DFT results

When the amorphous phase of W₃₀Si₄₅N₂₅ (melt-quenched) is calculated with DFT (PBEsol) (remark: not fully relaxed; a learned potential made the glass), the shortest N–N nearest-neighbor distance is 2.38 Å, the minimum N–W nearest-neighbour separation is 1.83 Å, the minimum N–Si nearest-neighbour separation is 1.68 Å, the shortest W–W nearest-neighbor distance is 2.53 Å, the minimum W–Si nearest-neighbour separation is 2.35 Å and the shortest Si–Si nearest-neighbor distance is 2.26 Å.